First-principles data

Q: What does DFT (PBEsol) give for the band of the rock of CH3 bonded to O (4 modes per cell) at the reacting site after the step O-Hf(OMe)3* + H2O → O-Hf(OH)(OMe)2* + MeOH (earlier: Hf(OMe)4 monomer binds at O-H and loses OMe as MeOH) on α-cristobalite SiO2(101) with 4.9 single silanols per nm² (1.6 nm² cell) (remark: not checked against measurements; the product may have lower forms; rough, from few k-points)?
A: The sum of the two in-plane components of the infrared intensity per cell is 64 km/mol.